We ran DD-PBE0 on an interstitial H2O (molecular or as 2 OH) in low-density amorphous InGaZnO4 (ρ = 5.53 g/cm³) (at a site beside a void where it rests at charge 0 as two hydroxyls, with O bonded to Ga at 1.97 Å, Zn at 2.01 Å, and O bonded to Ga at 1.90 Å, Ga at 1.91 Å) (remark: a learned potential made the glass; not checked against measurements, and a related check on crystals missed; one site in one model; includes a lasting rearrangement of the glass) and found that its energy as two hydroxyls less that as the whole molecule is -0.28 eV.